Simulation summary

With GGA-PBE, we obtain for a neutral O vacancy (site 2 of 6) in Zr3HfO8 [Amm2] (24-atom cell, from the pure elements) a formation energy of 5.85 eV. With MACE-MPA-0 (machine-learned potential), we obtain for a neutral Al interstitial in Ta6AlSiC4 [P-6m2] (48-atom cell, from the pure elements) a formation energy of 1.33 eV. Calculations on a neutral Ga monovacancy in A15 Mo₃Ga [Pm3̄n, no. 223] (supercell of 32 atoms, under gallium-rich conditions) with LAK (remark: doubtful: it includes the strain energy of another functional's geometry) yield a formation energy of 3.42 eV. With PBE+D4, we obtain for a neutral O monovacancy (next to 3 Al) in ordered InGa₀.₅Al₀.₅O₃ [P6̄m2, no. 187] (supercell size: 30 atoms, reference: pure elements) (remark: doubtful: it includes the strain energy of another functional's geometry) a formation energy of 6.34 eV. With r²SCAN, we obtain for a neutral Cs vacancy in CsGaS2-mC16 [C2/c] (32-atom cell, from the pure elements) a formation energy of 4.35 eV. Calculations on a neutral Se monovacancy (site 5 of 6) in HfTaSe₃Te [Pm, no. 6] (supercell size: 24 atoms, reference: pure elements) with r2SCAN+D3(BJ) yield a formation energy of 3.15 eV. Calculations on a neutral Sb-on-As antisite in Ga2AsSb [P3m1] (36-atom cell, from the pure elements) with GGA-PBE yield a formation energy of 0.29 eV. Calculations on the neutral Ta self-interstitial in WTaS₃Se [P3m1, no. 156] (supercell size: 24 atoms, reference: pure elements) with GGA-PBE (remark: doubtful: it includes the strain energy of another functional's geometry) yield a formation energy of -0.35 eV.